r²SCAN run on Ta6MnNi2 (#140) finished: theoretical energy band gap = 0.00 eV
r2SCAN+rVV10 run on CuCl2 (#15) finished: theoretical energy band gap = 0.68 eV
GGA-PBE run on orthorhombic Fe3B finished: theoretical energy band gap = 0.00 eV
DD-RSH-CAM run on KNaC2 (#62) finished: theoretical energy band gap = 7.65 eV